First-principles data

formula & symmetry & system & method & result \\
\hline
Hf2Si & I4/mcm, no. 140 & +3% uniaxial strain parallel to [100] & PET-OMat-S (machine-learned potential) & elastic strain energy 9.451 meV/atom; uniaxial normal stress (compression negative) 5.524 GPa \\
ZrFeCo4 & F-43m, no. 216 & -3.6% biaxial strain parallel to (001), zero out-of-plane strain & DFT (LDA) & elastic strain energy 54.40 meV/atom; mean biaxial stress (tension positive) -22.10 GPa \\